ωB97M-V/SMD//B3LYP-D4 gives aqueous Ge(OH)2-Si on an edge of a ten-atom cage cut from silicon and capped with H, as on a (100) face, with Si elsewhere (prior to attack on the bond marked by the dash) a Ge-Si Wiberg bond order (bond to the leaving group) of 0.92, an IAO atomic charge at the Ge centre of 0.92 e, an IAO charge q(Si) of the leaving atom of 0.02 e, a HOMO energy of -8.940 eV and a LUMO eigenvalue (state may have diffuse character) of 0.326 eV.